First-principles data

DFT-r2SCAN gives a Hg(Cu) center (4-fold site) in Cu3InO6 [C2/m] (1 of 9 replaced) (remark: doubtful: two programs disagree under PBEsol) a net spin moment of the cell of 10.99 μB and a largest spin moment on one atom of 0.944 μB.
DFT (LDA) gives a neutral Vac(Cu) center in Ir3Cu [C2/m] (supercell of 36 atoms) a density of states within about 0.4 eV of the Fermi level of 0.962 states/eV per atom.